Simulation summary

- free-standing (201) slab of antipolar orthorhombic (Pbca) ZrO₂ with 3 cation layers, indexed with a = 10.1 Å, b = 5.3 Å, c = 5.1 Å, no adsorbates: r2SCAN on r2SCAN+rVV10 geometries (remark: not checked against measurements) E(parent bulk) − E(monoclinic P21/c bulk) 39.8 meV per cation
- unsupported (011) nanosheet comprising 8 cationic layers of orthorhombic Pca21-HfO₂, c as the polar axis, negative surface decorated with H⁺ and positive surface with OH⁻, 1 of each per 1×2 cell of area 74 Å²: PBEsol on r2SCAN+rVV10 geometries (remark: not checked against measurements) E(parent bulk) − E(monoclinic P21/c bulk) 60.0 meV per cation